Formula & Case & Theory & Result \\
\hline
third transition state in the aqueous oxidation of the Si-Si bond of Si(OH)3-SiH3 (a cluster model of silicon) by H2O2 & 2 further explicit waters, etchant at 1 mol/L, multistep oxidation; at this point: Si-O forms, Si-Si breaks, O-O breaks and H transfer & ωB97M-V/SMD//B3LYP-D4 & Si-Si Wiberg bond order (bond to the leaving group) 0.64; intrinsic atomic orbital charge on the central Si 1.63 e; intrinsic atomic orbital charge on the leaving Si 0.30 e \\
the first transition state in the aqueous oxidation of the Si-Si bond of SiH2(OH)-SiH2OH (a cluster model of silicon) by peracetic acid & 3 further explicit waters, etchant at 1 mol/L, multistep oxidation; at this point: Si-O forms and 2 H transfers & ωB97M-V/SMD//B3LYP-D4 & Si-Si Wiberg bond order (bond to the leaving group) 0.92; intrinsic atomic orbital charge on the central Si 0.79 e; intrinsic atomic orbital charge on the leaving Si 0.81 e; Si-O Wiberg bond order (forming bond) 0.32 \\
first transition state in the aqueous oxidation of the Si-Si bond of Si(SiH3)F2-SiH3 (a cluster model of silicon) by H2O2 with F⁻ & 3 further explicit waters, etchant at 1 mol/L, its parts already together, multistep oxidation; at this point: Si-O forms and 2 H transfers & ωB97M-V/SMD//B3LYP-D4 & Si-Si Wiberg bond order (bond to the leaving group) 0.91; intrinsic atomic orbital charge on the central Si 1.15 e; intrinsic atomic orbital charge on the leaving Si 0.32 e; Si-O Wiberg bond order (forming bond) 0.39 \\
intermediate in the aqueous cleavage of the Si-Si bond of Si(SiH3)(OH)2-SiH3 (a cluster model of silicon) by two HF & 3 further explicit waters, etchant at 1 mol/L, its parts already together, associative path; at this point: adduct & ωB97M-V/SMD//B3LYP-D4 & Si-Si Wiberg bond order (bond to the leaving group) 0.92; intrinsic atomic orbital charge on the central Si 1.11 e; intrinsic atomic orbital charge on the leaving Si 0.32 e; Si-F Wiberg bond order (new bond) 0.39 \\
the second transition state in the aqueous oxidation of the Si-Si bond of Si(SiH3)(NH2)(OH)-SiH3 (a cluster model of silicon with nitrogen) by peracetic acid & 3 further explicit waters, etchant at 1 mol/L, multistep oxidation; at this point: 2 Si-O bonds form, Si-Si breaks and O-O breaks & ωB97M-V/SMD//B3LYP-D4 & Si-Si Wiberg bond order (bond to the leaving group) 0.69; intrinsic atomic orbital charge on the central Si 1.12 e; intrinsic atomic orbital charge on the leaving Si 0.39 e; Si-O Wiberg bond order (forming bond) 0.06 \\
first intermediate in the aqueous cleavage of the Si-Si bond of SiH2(OH)-SiH2CH3 (a cluster model of carbon-doped silicon) by F⁻ & 3 further explicit waters, etchant at 1 mol/L, associative path; at this point: adduct & ωB97M-V/SMD//B3LYP-D4 & Si-Si Wiberg bond order (bond to the leaving group) 0.94; intrinsic atomic orbital charge on the central Si 0.89 e; intrinsic atomic orbital charge on the leaving Si 0.54 e; Si-F Wiberg bond order (new bond) 0.33 \\
second transition state in the aqueous oxidation of the Si-Si bond of Si(OH)3-SiH3 (a cluster model of silicon) by peracetic acid with HF & 3 further explicit waters, etchant at 1 mol/L, its parts already together, multistep oxidation; at this point: Si-O forms, Si-Si breaks, O-O breaks and H transfer & ωB97M-V/SMD//B3LYP-D4 & Si-Si Wiberg bond order (bond to the leaving group) 0.72; intrinsic atomic orbital charge on the central Si 1.59 e; intrinsic atomic orbital charge on the leaving Si 0.28 e \\
first transition state in the aqueous cleavage of the Si-Si bond of Si(SiH3)2(OH)-SiH3 (a cluster model of silicon) by water & 3 further explicit waters, in pure water, associative path; at this point: Si-O forms and 2 H transfers & ωB97M-V/SMD//B3LYP-D4 & Si-Si Wiberg bond order (bond to the leaving group) 0.69; intrinsic atomic orbital charge on the central Si 0.79 e; intrinsic atomic orbital charge on the leaving Si 0.08 e; Si-O Wiberg bond order (forming bond) 0.47 \\
the intermediate in the aqueous cleavage of the Si-Si bond of SiH2(OH)-SiH2CH3 (a cluster model of carbon-doped silicon) by HF & 3 further explicit waters, etchant at 1 mol/L, associative path; at this point: adduct & ωB97M-V/SMD//B3LYP-D4 & Si-Si Wiberg bond order (bond to the leaving group) 0.94; intrinsic atomic orbital charge on the central Si 0.88 e; intrinsic atomic orbital charge on the leaving Si 0.54 e; Si-F Wiberg bond order (new bond) 0.33 \\
first transition state in the aqueous cleavage of the Si-Si bond of SiH2(OH)-SiH2BH3⁻ (a cluster model of boron-doped silicon) by HF & 3 further explicit waters, etchant at 1 mol/L, associative path; at this point: Si-F forms and 2 H transfers & ωB97M-V/SMD//B3LYP-D4 & Si-Si Wiberg bond order (bond to the leaving group) 0.96; intrinsic atomic orbital charge on the central Si 0.82 e; intrinsic atomic orbital charge on the leaving Si 0.30 e; Si-F Wiberg bond order (forming bond) 0.21 \\
first transition state in the aqueous oxidation of the Si-Si bond of Si(SiH3)(OH)2-SiH3 (a cluster model of silicon) by H2O2 with HCl & 3 further explicit waters, etchant at 1 mol/L, its parts already together, multistep oxidation; at this point: Si-O forms and H transfer & ωB97M-V/SMD//B3LYP-D4 & Si-Si Wiberg bond order (bond to the leaving group) 0.93; intrinsic atomic orbital charge on the central Si 1.03 e; intrinsic atomic orbital charge on the leaving Si 0.35 e; Si-O Wiberg bond order (forming bond) 0.42 \\
the second transition state in the aqueous oxidation of the Si-Si bond of Si(SiH3)3-SiH3 (a cluster model of silicon) by HO2⁻ & 3 further explicit waters, etchant at 1 mol/L, multistep oxidation; at this point: Si-Si breaks & ωB97M-V/SMD//B3LYP-D4 & Si-Si Wiberg bond order (bond to the leaving group) 0.23; intrinsic atomic orbital charge on the central Si -0.45 e; intrinsic atomic orbital charge on the leaving Si 0.91 e \\